Formula	Space group	Theory	Result
OsOBr₂	No. 71	r2SCAN+rVV10	Os-site V_zz -37.0 ×10²¹ V/m²; asymmetry parameter η of the Os EFG tensor 0.18; Os quadrupolar coupling magnitude 769 MHz; maximum osmium nuclear quadrupole resonance (NQR) frequency 387 MHz
PtNi₂Ta	No. 119	r²SCAN	Pt-site V_zz -4.59 ×10²¹ V/m²; asymmetry parameter η of the Pt EFG tensor 0.00
Pd2AuAs	Cmcm	r²SCAN	Au-site V_zz 8.70 ×10²¹ V/m²; asymmetry parameter η of the Au EFG tensor 0.43; Au quadrupolar coupling magnitude 115 MHz; maximum gold nuclear quadrupole resonance (NQR) frequency 59.3 MHz
OsFe₂BiO₈	No. 65	r2SCAN+U	Os-site V_zz -28.9 ×10²¹ V/m²; asymmetry parameter η of the Os EFG tensor 0.12; Os quadrupolar coupling magnitude 602 MHz; maximum osmium nuclear quadrupole resonance (NQR) frequency 302 MHz
Ga₂Au₂ZrHf	No. 187	r²SCAN	Au-site V_zz 4.71 ×10²¹ V/m²; asymmetry parameter η of the Au EFG tensor 0.00; Au quadrupolar coupling magnitude 62.3 MHz; maximum gold nuclear quadrupole resonance (NQR) frequency 31.1 MHz
PtRhTe2	Amm2	r²SCAN	Pt-site V_zz -6.48 ×10²¹ V/m²; asymmetry parameter η of the Pt EFG tensor 0.63; Rh-site V_zz 0.81 ×10²¹ V/m²; asymmetry parameter η of the Rh EFG tensor 0.81
Pt₃Pd₂Ni₃	No. 47	r²SCAN	Pd-site V_zz -0.80 ×10²¹ V/m²; asymmetry parameter η of the Pd EFG tensor 0.03; Pd quadrupolar coupling magnitude 12.8 MHz; maximum palladium nuclear quadrupole resonance (NQR) frequency 3.85 MHz
Cu₄PtNi₄	No. 139	r²SCAN	Pt-site V_zz 5.33 ×10²¹ V/m²; asymmetry parameter η of the Pt EFG tensor 0.26
ZnHg₂Tl₃F₉	No. 164	r²SCAN	Hg-site V_zz 0.99 ×10²¹ V/m²; asymmetry parameter η of the Hg EFG tensor 0.00; Hg quadrupolar coupling magnitude 9.27 MHz; maximum mercury nuclear quadrupole resonance (NQR) frequency 4.63 MHz
RuLa₂Ba	No. 166	r²SCAN	Ba-site V_zz -1.01 ×10²¹ V/m²; Ba quadrupolar coupling magnitude 5.79 MHz; maximum barium nuclear quadrupole resonance (NQR) frequency 2.89 MHz; La-site V_zz 3.77 ×10²¹ V/m²
PtB	No. 166	r²SCAN	Pt-site V_zz -33.0 ×10²¹ V/m²; asymmetry parameter η of the Pt EFG tensor 0.00
Ir₄ScGe₂	No. 136	r²SCAN	Ir-site V_zz -13.7 ×10²¹ V/m²; asymmetry parameter η of the Ir EFG tensor 0.43
SrCa4Ir	Immm	r²SCAN	Ir-site V_zz -23.1 ×10²¹ V/m²; asymmetry parameter η of the Ir EFG tensor 0.41
NaAuI₄O₁₂	No. 1	r²SCAN	Au-site V_zz 14.1 ×10²¹ V/m²; asymmetry parameter η of the Au EFG tensor 0.29
NbHgKBr₆	No. 163	r2SCAN+rVV10	Hg-site V_zz 2.76 ×10²¹ V/m²; asymmetry parameter η of the Hg EFG tensor 0.00
ZnAu₂S₄O₁₆	No. 43	r²SCAN	Au-site V_zz -5.83 ×10²¹ V/m²; asymmetry parameter η of the Au EFG tensor 0.85